First-principles data

Q: What does EAM (force field) give for tetragonal CuPtW₆ (#123)?
A: The volume is 17 Å³/atom.

Task: estimate the DFT (PBEsol) result for LiY2Cu2 (P4/mbm).
Answer: volume 21 Å³/atom

Q: What does PET-MAD-S 1.6+D3(BJ) (machine-learned potential) give for triclinic C₂₈H₁₂F₄N₄O₂S₂ (#2) (at 4 GPa) (remark: without LO-TO splitting)?
A: The highest zone-center phonon frequency is 3235 cm-1.

Q: What does r2SCAN meta-GGA give for orthorhombic Sc₂LaSi₄ (#71) (-1.5% biaxial strain in the (001) plane)?
A: The longest distance from Sc to its first shell of neighbours is 2.850 Å and the strain normal to the (001) plane is 0.655 %.

Q: What does SG4 give for trigonal CeCs₂Br₆ (#164)?
A: The lowest optical phonon at the zone centre (negative if imaginary) is 16.87 cm⁻¹, the mean electronic relative permittivity is 3.639 and the long-wavelength refractive index (mean over directions) is 1.908.

Q: What does r2SCAN+rVV10 give for NiTaF6 (Fm-3m)?
A: The volume is 16 Å³/atom.

Q: What does HSE06+D3 give for hexagonal RuN₃O₃Br (#186)?
A: The lattice constant a is 7.354 Å, the lattice constant c is 6.547 Å, the density is 2.935 g/cm³ and the mean distance to the nearest neighbour is 1.404 Å.

Task: estimate the HSE06 hybrid DFT result for tetragonal Fe₄LaCaGe₄ (#123) (on the lattice of CaLaRu4Ge4).
Answer: calculated band gap 0.0 eV

Task: estimate the HISS result for Co2Ag2Ir3 (Cm) (-1.6% biaxial strain in the (001) plane).
Answer: net magnetic moment 0.9 μB/atom

Task: estimate the MACE-MPA-0 (machine-learned potential) result for rhombohedral AlRuIn₂O₆ (#148).
Answer: shear modulus (Hill average) 60.92 GPa, Young's modulus (Hill average) 161.0 GPa, elastic constant C11 290.9 GPa, elastic constant C12 154.1 GPa, elastic constant C13 90.56 GPa and elastic constant C33 173.4 GPa

Q: What does HISS give for YRuPO (P4/nmm) (+1% biaxial strain in the (001) plane, other dimensions held)?
A: The calculated band gap is 0.0 eV.

Task: estimate the DFT (PBEsol) result for Sr2AuGa (R3m).
Answer: density of states within about 0.2 eV of the Fermi level 0.698 states/eV per atom and mean Fermi velocity 3.829 10⁵ m/s